Computed values

Calculations on Hf$_{2}$AgZn$_{3}$ (Fmmm) with r²SCAN yield a volume of 17.1 Å³ per atom.
Calculations on Co$_{2}$GeP (P2$_{1}$/c) with r²SCAN yield a volume of 11.9 Å³ per atom.
Calculations on RbKCeBr$_{6}$ (P$\bar{3}$1c) with r2SCAN+rVV10 yield a volume of 40.2 Å³ per atom.
Calculations on BiInSnO6 (P42nm) with r²SCAN yield a volume of 12.9 Å³ per atom.
With r²SCAN, we obtain for WMo$_{2}$Fe (Cmmm) a volume of 14.8 Å³ per atom.
Calculations on Cs2TlCu2Cl6 (C2/m) with r2SCAN+rVV10 yield a volume of 31.4 Å³ per atom.
With r²SCAN, we obtain for YScCu$_{4}$ (F$\bar{4}$3m) a volume of 15.8 Å³ per atom.
With r2SCAN+rVV10, we obtain for KFe$_{4}$HC$_{13}$O$_{13}$ (Cc) a volume of 13.8 Å³ per atom.
With r²SCAN, we obtain for LiIr$_{3}$O$_{8}$ (P2$_{1}$/c) a volume of 10.4 Å³ per atom.
With r2SCAN+rVV10, we obtain for Tl$_{2}$AgInBr$_{6}$ (P2$_{1}$/c) a volume of 30.2 Å³ per atom.
Calculations on Ca2Ni16Ga (R3m) with r²SCAN yield a volume of 12.5 Å³ per atom.
With r²SCAN, we obtain for La$_{17}$Al$_{4}$Ge$_{9}$N$_{33}$ (F$\bar{4}$3m) a volume of 15.2 Å³ per atom.